First-principles data

Ta3Mn3Ir3Al2Tl (Imm2), biaxially strained by -1.5% in the (001) plane / PBEsol / frequency of the lowest Γ-point optical mode (negative values denote imaginary frequencies): 93.08 cm⁻¹
CuGaW2O6 (R3), +0.8% biaxial strain in the (0001) plane / r2SCAN (remark: without LO-TO splitting) / highest optical phonon frequency at Γ: 665 cm⁻¹
SrCaNCl (R-3m) / WC / theoretical E_g: 2.09 eV
Co3In2B2 (Cmmm) / HSE06 / net spin moment: 0.49 μB/atom